Relaxed structures from a DFT study of these cases:
- a Si dangling bond (backed by three C) with added S near the interface of nitrided SiO2 on the polar faces of 4H-SiC
- a Si dangling bond (backed by three C) near the interface of nitrided SiO2 on the polar faces of 4H-SiC

They can include metastable forms and reference structures, such as a clean host or a free molecule. Learned potentials proposed many of the starting structures, and made any amorphous part.

A periodic cell (C83H2N13O62SSi122, charge +1), relaxed in r2SCAN:
283
Lattice="11.0972 0 0 -0.4268 11.089 0 -0.4669 -0.38 26.8402" pbc="T T T"
C 7.988 0.705 0.553
C 2.028 2.06 0.715
C 3.289 7.29 0.691
C 0.212 7.95 0.681
C 10.132 2.941 0.797
C 6.345 6.519 0.753
N 5.009 1.382 0.926
C 1.22 5.06 0.864
N 8.379 8.791 0.887
N 5.41 9.571 0.867
N 2.455 10.254 0.942
N 10.547 10.975 0.899
N 7.099 3.612 0.972
N 4.197 4.288 0.974
N 9.255 5.828 1.006
Si 9.733 1.139 1.306
Si 5.031 7.857 1.272
Si 1.998 8.555 1.324
Si 10.051 9.292 1.288
Si 7.108 10.012 1.251
Si 1.581 0.328 1.358
Si 6.684 1.907 1.35
Si 3.76 2.592 1.357
Si 0.767 3.334 1.421
Si 8.781 4.139 1.426
Si 5.846 4.781 1.432
Si 2.949 5.518 1.422
Si 8.054 7.08 1.397
Si 4.143 10.763 1.357
Si -0.153 6.253 1.461
C 9.69 1.139 3.214
C 6.715 1.863 3.244
C 4.999 7.779 3.196
C 1.999 8.502 3.227
C 10.132 9.244 3.208
C 7.135 10.034 3.185
C 4.148 10.739 3.249
C 1.584 0.383 3.251
C 3.717 2.598 3.259
C 0.752 3.339 3.292
C 8.837 4.093 3.297
C 5.861 4.834 3.301
C 2.888 5.569 3.294
C -0.113 6.293 3.316
C 7.986 7.062 3.277
Si 8.845 10.492 3.838
Si 6.282 0.147 3.871
Si 3.293 0.876 3.886
Si 0.307 1.611 3.88
Si 8.413 2.359 3.883
Si 5.431 3.096 3.893
Si 2.459 3.835 3.909
Si 10.553 4.566 3.916
Si 7.563 5.334 3.914
Si 4.589 6.069 3.898
Si 1.598 6.793 3.901
Si 9.697 7.544 3.897
Si 6.705 8.303 3.851
Si 3.716 9.012 3.855
Si 0.729 9.744 3.867
C 6.283 0.147 5.779
C 3.298 0.883 5.786
C 0.31 1.616 5.776
C 8.419 2.358 5.781
C 5.438 3.102 5.788
C 2.456 3.844 5.799
C 10.556 4.576 5.8
C 7.564 5.331 5.8
C 4.588 6.072 5.793
C 1.597 6.799 5.798
C 9.697 7.544 5.789
C 6.703 8.291 5.767
C 3.719 9.013 5.772
C 0.737 9.744 5.772
C 8.846 10.488 5.75
Si 1.59 0.38 6.391
Si 9.699 1.119 6.383
Si 6.714 1.87 6.407
Si 3.735 2.61 6.406
Si 0.744 3.344 6.402
Si 8.841 4.09 6.397
Si 5.86 4.831 6.41
Si 2.884 5.573 6.409
Si -0.119 6.311 6.4
Si 7.988 7.057 6.402
Si 5.003 7.793 6.401
Si 2.017 8.521 6.413
Si 10.127 9.266 6.399
Si 7.138 10.01 6.389
Si 4.148 10.741 6.4
C 1.594 0.377 8.278
C 9.702 1.117 8.267
C 6.713 1.877 8.303
C 3.741 2.617 8.292
C 0.747 3.349 8.29
C 8.835 4.097 8.276
C 5.855 4.831 8.311
C 2.889 5.577 8.303
C -0.12 6.319 8.283
C 7.993 7.054 8.306
C 5.005 7.791 8.312
C 2.018 8.523 8.326
C 10.132 9.271 8.299
C 7.14 10.01 8.293
C 4.147 10.742 8.308
Si -0.107 -0.093 8.926
Si 7.999 0.651 8.917
Si 5.006 1.383 8.936
Si 2.043 2.092 8.887
Si 10.104 2.85 8.86
Si 7.14 3.605 8.934
Si 4.152 4.337 8.95
Si 1.172 5.106 8.889
Si 9.284 5.809 8.917
Si 6.288 6.551 8.916
Si 3.297 7.293 8.942
Si 0.301 8.031 8.945
Si 8.427 8.785 8.918
Si 5.434 9.521 8.911
Si 2.437 10.251 8.951
C 10.096 2.851 10.713
C -0.101 -0.084 10.837
C 8.001 0.661 10.816
C 4.999 1.381 10.838
C 2.052 2.083 10.754
C 7.14 3.616 10.838
C 1.179 5.125 10.755
C 9.291 5.804 10.82
C 6.295 6.551 10.847
C 8.428 8.79 10.814
C 5.433 9.522 10.84
C 4.152 4.343 10.866
C 3.3 7.292 10.91
C 0.293 8.029 10.859
C 2.431 10.245 10.869
Si 0.74 3.35 11.157
Si 5.027 7.792 11.311
Si 9.723 1.162 11.432
Si 6.706 1.888 11.446
Si 8.874 4.072 11.438
Si 8.029 7.052 11.4
Si 7.155 10.035 11.415
Si 1.593 0.412 11.507
Si 3.709 2.613 11.474
Si 5.859 4.824 11.503
Si 2.85 5.543 11.512
Si -0.109 6.288 11.491
Si 1.982 8.527 11.507
Si 10.13 9.294 11.467
Si 4.136 10.751 11.47
C 0.732 3.342 12.882
C 9.733 1.186 13.333
C 6.69 1.887 13.317
C 8.029 7.042 13.261
C 7.132 10.043 13.297
C 3.689 2.627 13.388
C 8.9 4.056 13.355
C 5.891 4.841 13.426
C 2.803 5.515 13.436
C 1.944 8.508 13.385
C 10.102 9.319 13.375
C 4.14 10.727 13.355
C 1.589 0.43 13.502
C -0.127 6.264 13.45
Si 6.828 8.305 13.818
Si 0.36 1.855 13.908
Si 8.411 2.364 13.938
Si 2.203 3.746 13.906
Si -0.376 4.393 13.912
Si 7.655 5.323 13.933
C 4.933 7.731 13.855
Si 8.824 10.577 13.938
Si 6.256 0.166 13.957
Si 3.329 0.907 14.024
Si 5.428 3.118 14.026
Si 9.69 7.588 13.962
Si 3.605 9.064 14.012
Si 4.499 5.894 14.146
Si 1.56 6.76 14.104
Si 0.681 9.771 14.089
C 0.73 3.31 15.207
O 7.965 5.413 15.536
O 3.638 0.979 15.643
O 8.403 2.181 15.576
S 5.866 8.045 15.591
O 3.275 9.186 15.598
O 8.551 10.727 15.571
N 6.311 0.398 15.693
O 4.369 5.511 15.744
N 9.425 7.777 15.663
N 5.405 3.064 15.787
N 0.603 9.476 15.837
N 1.611 6.866 15.874
Si 7.927 0.747 16.209
Si 5.063 1.432 16.321
H 0.713 3.283 16.295
Si 2.003 8.529 16.349
Si 8.975 6.297 16.434
O 10.37 5.458 16.675
Si 10.363 8.791 16.715
Si 4.983 4.421 16.788
Si 0.599 6.288 17.187
O 6.097 5.167 17.707
O -0.019 7.709 17.714
O 7.911 0.84 17.787
O 8.226 6.722 17.767
O 4.902 1.453 17.936
O 3.913 3.857 17.888
O 2.512 8.485 17.856
O 9.622 9.651 17.869
Si 6.874 6.312 18.543
O 1.15 5.681 18.602
O 5.99 7.66 18.708
O 0.32 0.54 18.775
Si 3.994 2.514 18.801
O 2.502 1.944 19.001
Si 9.984 10.437 19.24
Si 7.617 0.385 19.307
Si 2.463 8.842 19.419
O 6.05 10.311 19.357
O 2.12 10.413 19.528
Si 1.704 0.703 19.61
O 9.021 -0.172 19.842
Si 5.55 8.807 19.771
O 7.428 5.758 19.944
Si 0.673 6.357 20.046
O 3.959 8.707 19.99
O 7.38 1.744 20.142
O 10.133 6.193 20.12
O 1.418 7.817 20.126
O 4.63 2.746 20.252
O -0.407 9.765 20.572
Si 8.801 5.497 20.77
O 8.931 3.872 20.894
O 1.304 0.871 21.183
O 6.213 8.407 21.179
Si 7.912 2.693 21.361
O 1.188 5.615 21.393
Si 5.134 2.587 21.776
Si 0.167 10.64 21.844
O 6.546 3.369 21.934
O 5.451 1.047 22.184
O 8.564 6.141 22.221
O 7.556 10.405 22.165
O 8.648 1.803 22.5
Si 6.582 9.18 22.535
O 10.489 -0.033 22.811
O 3.982 3.097 22.77
O 1.258 9.898 22.787
Si 8.94 0.293 23.012
Si 1.292 5.759 22.999
O 5.288 9.783 23.286
O 2.348 6.902 23.436
Si 7.724 6.598 23.503
O 7.331 8.152 23.485
Si 5.268 0.217 23.561
O 1.828 4.355 23.561
O 6.392 5.691 23.666
O -0.1 6.116 23.728
O 3.703 0.217 23.875
Si 3.183 3.647 24.05
Si 2.021 10.345 24.154
O 8.587 -0.014 24.579
O 4.585 7.307 24.696
O 6.117 0.857 24.807
O 4.197 4.669 24.79
Si 5.293 5.851 24.829
O 8.633 6.512 24.816
Si 2.986 7.511 24.782
O 2.557 9.043 24.925
O 1.493 0.116 25.128
O 2.65 2.519 25.08
Si 10.128 6.04 25.092
O -0.058 2.144 25.205
O 8.267 2.356 25.347
Si 7.587 0.859 25.52
O 9.989 4.458 25.463
Si 1.419 1.639 25.678
Si 9.733 2.901 25.814
O 2.523 6.693 26.117
O -0.286 7.14 26.114
O 6.133 5.859 26.206
H 0.798 4.686 26.614

A periodic cell (C83H2N13O62SSi122, charge +2, net moment 1 μB), relaxed in r2SCAN:
283
Lattice="11.0972 0 0 -0.4268 11.089 0 -0.4669 -0.38 26.8402" pbc="T T T"
C 7.982 0.706 0.541
C 2.024 2.061 0.709
C 6.333 6.516 0.748
C 3.281 7.28 0.672
C 0.218 7.942 0.67
C 10.127 2.942 0.788
N 5.004 1.381 0.92
C 1.213 5.057 0.858
N 8.378 8.79 0.885
N 5.405 9.572 0.863
N 2.451 10.257 0.939
N 10.543 10.975 0.894
N 7.092 3.612 0.966
N 4.19 4.285 0.97
N 9.248 5.829 1.003
Si 7.105 10.017 1.241
Si 9.725 1.141 1.295
Si 6.679 1.906 1.341
Si 5.029 7.867 1.275
Si 1.997 8.569 1.326
Si 10.047 9.298 1.283
Si 1.575 0.332 1.351
Si 3.754 2.589 1.352
Si 0.761 3.33 1.415
Si 8.775 4.137 1.419
Si 5.837 4.775 1.429
Si 2.941 5.508 1.42
Si 8.051 7.083 1.396
Si 4.14 10.767 1.353
Si -0.158 6.246 1.458
C 1.579 0.381 3.245
C 9.685 1.136 3.205
C 6.71 1.86 3.236
C 4.99 7.775 3.189
C 1.997 8.497 3.219
C 10.13 9.238 3.202
C 7.129 10.031 3.178
C 4.143 10.738 3.245
C 3.712 2.594 3.254
C 0.745 3.336 3.286
C 8.831 4.091 3.291
C 5.854 4.83 3.297
C 2.881 5.566 3.289
C -0.12 6.29 3.311
C 7.977 7.059 3.273
Si 8.835 10.494 3.835
Si 6.276 0.147 3.871
Si 3.287 0.876 3.886
Si 0.299 1.61 3.877
Si 8.405 2.358 3.879
Si 5.424 3.093 3.892
Si 2.452 3.831 3.906
Si 10.546 4.563 3.913
Si 7.554 5.33 3.913
Si 4.58 6.065 3.898
Si 1.59 6.788 3.901
Si 9.689 7.541 3.898
Si 6.699 8.305 3.853
Si 3.711 9.017 3.861
Si 0.721 9.748 3.868
C 8.838 10.482 5.744
C 6.277 0.141 5.774
C 3.292 0.877 5.783
C 0.303 1.61 5.771
C 8.413 2.353 5.774
C 5.432 3.097 5.783
C 2.45 3.839 5.793
C 10.55 4.572 5.795
C 7.557 5.326 5.795
C 4.58 6.067 5.788
C 1.589 6.795 5.793
C 9.688 7.539 5.786
C 6.693 8.286 5.763
C 3.711 9.008 5.769
C 0.73 9.737 5.768
Si 1.585 0.374 6.392
Si 9.694 1.112 6.383
Si 6.709 1.863 6.406
Si 3.73 2.603 6.406
Si 0.741 3.339 6.401
Si 8.835 4.085 6.396
Si 5.853 4.825 6.414
Si 2.879 5.566 6.412
Si -0.124 6.304 6.402
Si 7.979 7.049 6.408
Si 4.995 7.785 6.412
Si 2.011 8.513 6.42
Si 10.119 9.258 6.402
Si 7.13 10 6.396
Si 4.144 10.732 6.407
C 1.585 0.37 8.276
C 9.693 1.11 8.263
C 6.705 1.87 8.297
C 3.733 2.61 8.287
C 0.739 3.346 8.285
C 8.827 4.094 8.27
C 5.846 4.828 8.306
C 2.879 5.571 8.297
C -0.131 6.315 8.282
C 7.979 7.049 8.305
C 4.992 7.785 8.307
C 2.008 8.517 8.323
C 10.12 9.265 8.299
C 7.127 10.002 8.293
C 4.14 10.733 8.307
Si -0.115 -0.101 8.927
Si 7.988 0.638 8.919
Si 4.999 1.372 8.935
Si 2.037 2.084 8.886
Si 10.099 2.844 8.855
Si 7.132 3.599 8.927
Si 4.145 4.332 8.947
Si 1.167 5.104 8.891
Si 9.272 5.808 8.918
Si 6.269 6.551 8.938
Si 0.295 8.026 8.947
Si 8.412 8.776 8.925
Si 5.421 9.501 8.941
Si 3.294 7.286 8.963
Si 2.432 10.241 8.953
C 2.044 2.075 10.749
C 10.094 2.847 10.703
C -0.11 -0.093 10.838
C 7.991 0.65 10.814
C 4.993 1.375 10.832
C 7.138 3.608 10.824
C 1.168 5.123 10.761
C 9.277 5.806 10.822
C 6.269 6.552 10.841
C 8.41 8.784 10.822
C 5.416 9.495 10.847
C 4.143 4.335 10.858
C 3.288 7.283 10.884
C 0.281 8.027 10.863
C 2.425 10.238 10.867
Si 0.734 3.346 11.153
Si 9.711 1.161 11.42
Si 6.699 1.884 11.436
Si 8.869 4.068 11.424
Si 7.99 7.044 11.402
Si 7.123 10.023 11.432
Si 1.589 0.402 11.502
Si 3.703 2.606 11.467
Si 5.859 4.825 11.478
Si 2.849 5.55 11.503
Si -0.125 6.29 11.488
Si 4.996 7.77 11.508
Si 1.986 8.509 11.496
Si 10.109 9.285 11.463
Si 4.14 10.739 11.465
C 0.74 3.346 12.878
C 9.733 1.197 13.311
C 6.687 1.895 13.306
C 8.909 4.054 13.337
C 7.994 7.036 13.271
C 7.123 10.04 13.317
C 3.686 2.615 13.378
C 5.896 4.833 13.395
C 2.831 5.518 13.446
C 1.965 8.5 13.387
C 10.086 9.308 13.389
C 4.141 10.726 13.357
C 1.586 0.418 13.501
C -0.137 6.269 13.492
C 4.993 7.75 13.49
Si 6.261 0.177 13.946
Si 0.362 1.85 13.898
Si 8.407 2.371 13.92
Si 2.216 3.743 13.903
Si -0.373 4.38 13.917
Si 7.651 5.299 13.908
Si 9.636 7.577 13.912
Si 6.758 8.292 13.901
Si 8.816 10.601 13.926
Si 3.334 0.894 14.021
Si 5.419 3.126 14.001
Si 3.677 9.017 13.96
Si 4.561 5.965 14.093
Si 1.58 6.751 14.1
Si 0.687 9.75 14.061
C 0.735 3.291 15.201
O 7.952 5.334 15.53
O 3.654 0.962 15.642
O 8.39 2.224 15.562
O 3.43 9.02 15.582
O 8.649 10.826 15.566
N 6.331 0.408 15.692
O 4.563 5.67 15.728
N 9.161 7.814 15.747
N 5.383 3.095 15.76
N 0.616 9.394 15.802
N 1.656 6.83 15.876
S 7.376 8.298 15.994
Si 7.953 0.781 16.203
Si 5.073 1.456 16.311
H 0.719 3.255 16.29
Si 2.078 8.485 16.302
O 10.428 5.453 16.529
Si 8.959 6.142 16.478
Si 5.01 4.472 16.76
Si 10.381 8.828 16.752
Si 0.625 6.267 17.158
O -0.101 7.643 17.658
O 7.94 0.862 17.781
O 3.9 3.904 17.835
O 6.121 5.122 17.759
O 2.436 8.541 17.839
O 4.926 1.507 17.926
O 8.365 6.43 17.908
O 9.657 9.679 17.896
O 1.121 5.675 18.592
Si 6.913 6.236 18.615
O 6.109 7.639 18.702
O 0.389 0.541 18.78
Si 4.014 2.577 18.781
O 2.542 1.965 19.017
Si 7.641 0.4 19.299
O 6.104 10.295 19.332
Si 10.024 10.479 19.267
Si 2.484 8.85 19.412
Si 1.762 0.717 19.636
O 2.183 10.425 19.586
Si 5.602 8.788 19.738
O 9.06 -0.115 19.845
O 4.004 8.657 19.892
Si 0.672 6.36 20.048
O 7.377 1.749 20.143
O 7.396 5.748 20.064
O 1.427 7.818 20.097
O 4.658 2.828 20.228
O 10.136 6.195 20.157
O -0.382 9.78 20.585
Si 8.813 5.485 20.821
O 8.952 3.86 20.91
O 1.33 0.885 21.201
O 6.213 8.406 21.174
Si 7.921 2.686 21.368
O 1.209 5.625 21.39
Si 5.139 2.613 21.756
O 6.562 3.368 21.949
Si 0.191 10.654 21.86
O 5.428 1.06 22.149
O 7.584 10.389 22.154
O 8.612 6.121 22.281
O 8.654 1.79 22.502
Si 6.589 9.181 22.525
O 10.509 -0.027 22.823
O 3.986 3.114 22.756
O 1.277 9.896 22.795
Si 8.955 0.283 23.01
Si 1.305 5.768 22.996
O 5.296 9.8 23.264
O 2.361 6.912 23.431
Si 5.271 0.234 23.534
Si 7.738 6.604 23.529
O 7.322 8.149 23.485
O 1.834 4.365 23.565
O 6.414 5.684 23.685
O -0.083 6.131 23.733
O 3.712 0.225 23.877
Si 3.19 3.65 24.043
Si 2.035 10.351 24.161
O 8.59 -0.02 24.576
O 4.594 7.305 24.704
O 6.123 0.875 24.777
O 4.201 4.669 24.793
Si 5.3 5.846 24.828
O 8.647 6.55 24.849
Si 3 7.522 24.773
O 2.57 9.049 24.938
O 1.5 0.118 25.131
O 2.655 2.522 25.074
Si 10.138 6.046 25.087
O -0.054 2.152 25.199
O 8.27 2.359 25.337
Si 7.587 0.864 25.501
O 9.988 4.467 25.456
Si 1.422 1.645 25.669
Si 9.734 2.905 25.803
O 2.532 6.694 26.116
O -0.26 7.15 26.115
O 6.133 5.863 26.213
H 0.793 4.679 26.608

A periodic cell (C83H2N13O62SSi122, charge +2, net moment 1 μB), relaxed in r2SCAN:
283
Lattice="11.0972 0 0 -0.4268 11.089 0 -0.4669 -0.38 26.8402" pbc="T T T"
C 7.985 0.708 0.547
C 2.025 2.062 0.712
C 6.332 6.517 0.744
C 3.279 7.276 0.665
C 0.22 7.938 0.662
C 10.127 2.944 0.791
N 5.006 1.384 0.925
C 1.214 5.056 0.859
N 8.382 8.793 0.888
N 5.408 9.577 0.865
N 2.455 10.261 0.941
N 10.546 10.977 0.898
N 7.094 3.614 0.97
N 4.191 4.285 0.972
N 9.248 5.831 1.005
Si 7.109 10.021 1.244
Si 9.726 1.145 1.299
Si 6.682 1.908 1.345
Si 5.032 7.875 1.276
Si 1.999 8.578 1.327
Si 10.05 9.303 1.286
Si 1.578 0.337 1.354
Si 3.755 2.59 1.354
Si 0.762 3.33 1.417
Si 8.776 4.138 1.422
Si 5.838 4.776 1.431
Si 2.942 5.504 1.423
Si 8.054 7.086 1.398
Si 4.144 10.772 1.356
Si -0.157 6.244 1.458
C 1.584 0.383 3.248
C 9.69 1.138 3.208
C 6.714 1.864 3.24
C 4.993 7.778 3.188
C 2.002 8.499 3.218
C 10.136 9.24 3.204
C 7.133 10.034 3.18
C 4.147 10.741 3.248
C 3.716 2.597 3.257
C 0.749 3.339 3.289
C 8.834 4.093 3.293
C 5.857 4.833 3.299
C 2.885 5.568 3.291
C -0.115 6.292 3.311
C 7.979 7.062 3.275
Si 8.841 10.497 3.836
Si 6.281 0.151 3.873
Si 3.292 0.879 3.889
Si 0.304 1.613 3.88
Si 8.41 2.36 3.882
Si 5.428 3.096 3.895
Si 2.456 3.833 3.91
Si 10.55 4.564 3.916
Si 7.559 5.332 3.914
Si 4.585 6.067 3.899
Si 1.595 6.789 3.902
Si 9.694 7.542 3.898
Si 6.705 8.307 3.854
Si 3.717 9.02 3.863
Si 0.727 9.751 3.869
C 8.845 10.485 5.745
C 6.283 0.146 5.777
C 3.298 0.882 5.786
C 0.309 1.613 5.773
C 8.419 2.356 5.777
C 5.438 3.101 5.786
C 2.455 3.843 5.797
C 10.555 4.574 5.797
C 7.563 5.329 5.797
C 4.587 6.071 5.791
C 1.596 6.798 5.795
C 9.694 7.542 5.786
C 6.7 8.289 5.765
C 3.718 9.012 5.771
C 0.738 9.74 5.77
Si 1.592 0.379 6.395
Si 9.7 1.117 6.385
Si 6.714 1.869 6.41
Si 3.736 2.609 6.41
Si 0.745 3.342 6.404
Si 8.841 4.088 6.399
Si 5.859 4.829 6.415
Si 2.885 5.571 6.414
Si -0.119 6.307 6.403
Si 7.986 7.052 6.407
Si 5.002 7.789 6.408
Si 2.018 8.517 6.42
Si 10.127 9.262 6.402
Si 7.137 10.006 6.394
Si 4.15 10.739 6.407
C 1.594 0.375 8.277
C 9.701 1.114 8.264
C 6.712 1.876 8.302
C 3.741 2.616 8.292
C 0.746 3.348 8.287
C 8.834 4.095 8.273
C 5.854 4.831 8.311
C 2.889 5.576 8.303
C -0.122 6.318 8.28
C 7.991 7.052 8.305
C 5.004 7.79 8.312
C 2.018 8.52 8.328
C 10.132 9.269 8.296
C 7.139 10.008 8.292
C 4.147 10.74 8.31
Si -0.107 -0.095 8.93
Si 7.998 0.648 8.92
Si 5.006 1.38 8.941
Si 2.044 2.09 8.891
Si 10.104 2.848 8.862
Si 7.14 3.603 8.937
Si 1.173 5.105 8.892
Si 9.284 5.806 8.92
Si 6.285 6.551 8.927
Si 0.301 8.028 8.949
Si 8.427 8.782 8.922
Si 5.433 9.515 8.922
Si 4.153 4.336 8.954
Si 3.301 7.292 8.955
Si 2.438 10.248 8.957
C 10.097 2.849 10.711
C -0.101 -0.086 10.836
C 8.002 0.66 10.815
C 5 1.379 10.838
C 2.053 2.081 10.754
C 7.141 3.614 10.837
C 1.179 5.123 10.754
C 9.291 5.801 10.818
C 8.428 8.789 10.813
C 5.433 9.516 10.845
C 4.152 4.341 10.866
C 6.293 6.552 10.851
C 3.303 7.291 10.915
C 0.292 8.026 10.857
C 2.431 10.244 10.869
Si 0.739 3.349 11.159
Si 9.722 1.161 11.435
Si 6.706 1.887 11.45
Si 8.873 4.07 11.441
Si 8.029 7.049 11.401
Si 5.03 7.79 11.364
Si 7.155 10.034 11.418
Si 1.593 0.41 11.512
Si 3.709 2.612 11.479
Si 5.86 4.822 11.505
Si 2.849 5.542 11.515
Si -0.11 6.286 11.494
Si 1.981 8.524 11.51
Si 10.13 9.292 11.471
Si 4.137 10.75 11.474
C 0.733 3.339 12.882
C 9.734 1.185 13.333
C 6.69 1.885 13.318
C 8.034 7.039 13.258
C 7.136 10.044 13.296
C 3.69 2.625 13.389
C 8.901 4.054 13.355
C 5.892 4.839 13.425
C 2.802 5.51 13.435
C -0.126 6.261 13.449
C 1.94 8.506 13.383
C 10.102 9.317 13.375
C 4.141 10.727 13.357
C 1.59 0.429 13.502
C 4.927 7.727 13.808
Si 6.843 8.307 13.816
Si 0.359 1.853 13.911
Si 8.411 2.363 13.941
Si 2.202 3.743 13.91
Si -0.376 4.391 13.916
Si 7.655 5.322 13.935
Si 8.827 10.578 13.942
Si 6.256 0.165 13.962
Si 3.33 0.906 14.029
Si 5.429 3.116 14.03
Si 9.693 7.586 13.965
Si 3.6 9.063 14.006
Si 4.498 5.888 14.141
Si 1.56 6.758 14.106
Si 0.681 9.769 14.093
C 0.729 3.308 15.208
O 7.963 5.414 15.536
O 3.64 0.977 15.645
O 8.404 2.18 15.576
S 5.852 8.038 15.563
O 3.279 9.174 15.593
O 8.552 10.727 15.572
N 6.313 0.398 15.696
O 4.371 5.513 15.739
N 9.424 7.777 15.663
N 5.405 3.064 15.788
N 0.606 9.472 15.837
N 1.611 6.862 15.872
Si 7.929 0.747 16.214
Si 5.064 1.433 16.326
H 0.711 3.28 16.296
Si 8.976 6.296 16.436
Si 2.006 8.524 16.35
O 10.371 5.456 16.669
Si 10.364 8.79 16.717
Si 4.984 4.424 16.789
Si 0.599 6.284 17.186
O 6.096 5.173 17.707
O -0.017 7.706 17.712
O 7.914 0.842 17.79
O 8.229 6.72 17.769
O 4.902 1.456 17.939
O 3.911 3.86 17.886
O 2.517 8.479 17.855
O 9.624 9.651 17.868
Si 6.874 6.316 18.545
O 1.15 5.677 18.599
O 5.993 7.668 18.702
O 0.318 0.542 18.78
Si 3.993 2.519 18.803
O 2.503 1.947 19.007
Si 9.984 10.437 19.24
Si 7.619 0.387 19.31
Si 2.466 8.842 19.417
O 6.049 10.316 19.359
O 2.119 10.412 19.52
Si 1.705 0.702 19.61
O 9.02 -0.176 19.846
Si 5.55 8.812 19.768
O 7.428 5.767 19.949
Si 0.676 6.358 20.039
O 3.961 8.709 19.991
O 7.385 1.746 20.147
O 10.137 6.197 20.122
O 1.423 7.815 20.125
O 4.633 2.756 20.252
O -0.406 9.759 20.57
Si 8.804 5.503 20.769
O 8.933 3.879 20.898
O 1.31 0.863 21.186
O 6.215 8.408 21.177
Si 7.919 2.696 21.362
O 1.194 5.611 21.387
Si 5.139 2.589 21.772
Si 0.167 10.633 21.84
O 6.551 3.367 21.942
O 5.444 1.046 22.18
O 8.573 6.149 22.225
O 7.546 10.416 22.169
O 8.659 1.809 22.503
Si 6.577 9.185 22.531
O 10.49 -0.042 22.811
O 3.992 3.1 22.776
O 1.255 9.89 22.791
Si 8.944 0.296 23.007
Si 1.303 5.757 22.986
O 5.28 9.78 23.286
O 2.358 6.902 23.43
Si 7.732 6.613 23.5
O 7.326 8.161 23.489
Si 5.263 0.216 23.555
O 1.835 4.359 23.567
O 6.404 5.698 23.675
O -0.084 6.124 23.728
O 3.7 0.215 23.883
Si 3.19 3.647 24.05
Si 2.015 10.347 24.152
O 8.595 -0.005 24.58
O 4.585 7.308 24.72
O 6.113 0.856 24.803
O 4.199 4.673 24.8
Si 5.298 5.851 24.826
O 8.646 6.537 24.818
Si 2.989 7.523 24.766
O 2.544 9.043 24.936
O 1.488 0.117 25.131
O 2.652 2.524 25.086
Si 10.133 6.041 25.076
O -0.058 2.153 25.203
O 8.26 2.366 25.347
Si 7.585 0.865 25.507
O 9.987 4.468 25.465
Si 1.418 1.643 25.67
Si 9.729 2.905 25.806
O 2.524 6.693 26.12
O -0.27 7.155 26.11
O 6.135 5.869 26.212
H 0.794 4.676 26.609
